{"compound": "MoSi2", "space_group": "I4/mmm", "system": "free-standing 1.13 nm thick (110) film, 5 atomic layers, with 5.6 O atoms/nm² adsorbed in an ordered layer on the top face", "method": "PBEsol on rescaled r²SCAN geometries", "remark": "not checked against measurements", "adsorption energy per O atom relative to ½ O2 (negative = bound, no ZPE) [eV]": -3.25}
{"compound": "IrAl", "space_group": "Pm-3m", "system": "free-standing 0.64 nm thick (110) film, 3 atomic layers, with 7.9 O atoms/nm² adsorbed in an ordered layer on the top face", "method": "PBEsol on rescaled r²SCAN geometries", "remark": "not checked against measurements", "adsorption energy per O atom relative to ½ O2 (negative = bound, no ZPE) [eV]": -2.97}
{"compound": "TiSi2", "space_group": "Fddd", "system": "free-standing 1.07 nm thick (001) film, with a the shortest axis and c the longest, 5 atomic layers, with 5.1 O atoms/nm² adsorbed in an ordered layer on the top face", "method": "r2SCAN", "remark": "not checked against measurements; for the clean film: magnetic here, unlike the bulk, perhaps spuriously", "adsorption energy per O atom relative to ½ O2 (negative = bound, no ZPE) [eV]": -3.67}
{"compound": "Rh", "space_group": "Fm-3m, no. 225", "system": "freestanding 1.76 nm (111) film, 8 atomic planes, ordered array of 8 O adatoms per nm² on the upper surface", "method": "RPBE on rescaled r²SCAN geometries", "remark": "not checked against measurements; for the clean film: the relaxation wasn't fully converged", "adsorption energy per O atom relative to ½ O2 (negative = bound, no ZPE) [eV]": -1.56}